Calculated properties

Compound & Symmetry & System & Method & Remark & Result & experiment \\
\hline
Ra3SrS4 & Cmmm & - & DFT (LDA) & doubtful & CBM effective mass 0.43 mₑ & - \\
NbRhPb & F-43m & - & DFT (PBEsol) & - & harmonic mean of the directional hole effective masses 0.428 mₑ; shear modulus (VRH average) 55.72 GPa; polycrystalline Young's modulus (Hill) 149.9 GPa; elastic modulus C11 237.9 GPa; elastic modulus C12 123.0 GPa & - \\
L12 FePt₃ & - & - & PBEsol+DMFT & not the ground state & largest paramagnetic-state d-shell local moment at long times 2.925 Bohr magnetons; largest unscreened (instantaneous) d-shell local moment 3.062 Bohr magnetons & - \\
wurtzite MgSe & P63mc & +2.4% biaxial strain in the (10-10) plane, other dimensions held & DFT (r2SCAN) & - & total energy per atom referenced to zero strain 9.976 meV per atom; avg. in-plane stress (+ = tension) 2.465 GPa & - \\
anatase-type tin(IV) oxide & - & - & GLLB-SC & - & calculated lowest direct bandgap 4.319 eV & SnO2 (P42/mnm): band gap = 3.5 eV (approximate) \\
BaAg₂Te₂ & I4/mmm & - & revTPSS & - & mean atomic volume 28.4 Å3/atom & - \\
SrMgCu₂Zn₂ & P-3m1 & - & DFT (PBEsol) & without LO-TO splitting & highest phonon wavenumber at q = 0 (without LO–TO splitting) 256 1/cm & - \\
TiCu₃ & Pmmn & -1% uniaxial strain along [010] & EAM (force field) & - & frequency of the lowest Γ-point optical mode (negative values denote imaginary frequencies) 75.79 1/cm & - \\